DFT results

1. Hf1 Se5 Te1 Ti1 Zr1 (space group Cm, monoclinic): LDA (remark: doubtful: it includes the strain energy of another functional's geometry) enthalpy of mixing ΔH_mix from the Cm end members HfZrTiTe6 and HfZrTiSe6 8.722 meV atom⁻¹
2. Hf1 Se3 Te3 Ti1 Zr1 (space group Cm, monoclinic): r2SCAN+rVV10 (remark: doubtful: it includes the strain energy of another functional's geometry) enthalpy of mixing ΔH_mix from the Cm end members HfZrTiTe6 and HfZrTiSe6 1.405 meV atom⁻¹